Simulation summary

CoAg in P-6m2, hexagonal was studied in PET-OMat-S (machine-learned potential), where its elastic stiffness coefficient c44 equals 32.19 GPa.